{"compound": "interstitial H in amorphous In-Ga-Zn-O with an In:Ga:Zn atomic ratio of 1:3:2", "system": "S3 (168-atom structural model)", "method": "HSE", "remark": "a learned potential made the glass; the activation energy is too high, to judge by measurements", "long-range migration enthalpy E_m from the ground-state site, q = +1 [eV]": 1.59}
{"compound": "amorphous In-Ga-O with In:Ga = 1:5", "system": "O atom (bonded to 3 Ga; 3.26 Å from the defect) at an O vacancy (charge +2; the missing O was bonded to 3 Ga; nearest metals Ga at 1.8 Å, Ga at 2.0 Å, Ga at 2.3 Å, Ga at 2.5 Å and Ga at 3.2 Å)", "method": "r²SCAN", "remark": "such values missed their lab check; a learned potential made the glass; includes a lasting rearrangement of the glass", "¹⁷O NMR quadrupolar coupling parameter C_Q [MHz]": 6.44, "quadrupolar asymmetry parameter η_Q": 0.29}
{"compound": "complex between the products Pt(NH2NH)F5 and HF of the gas-phase PtF6 + N2H4 protolysis", "system": "multiplicity = 3", "method": "ωB97X-D3(BJ)", "H–F separation for the bond created by the reaction [Å]": 0.95, "Mayer bond order (MBO) of the H–F bond created during the reaction": 0.89}
{"compound": "an extra Pd atom in amorphous Cu50Ta50", "system": "relaxed from the largest voids, mean over sites", "method": "r²SCAN", "remark": "a learned potential made the glass", "Bader partial charge of palladium at the transition state of the lowest-activation-energy hop [e]": -0.93, "volume of the Bader basin of Pd at the easiest hop's saddle [Å3]": 17.9, "atomic magnetic moment of Pd at the saddle of the minimum-barrier hop [μB]": 0, "distance from Pd to its nearest atom at the easiest hop's saddle [Å]": 2.43}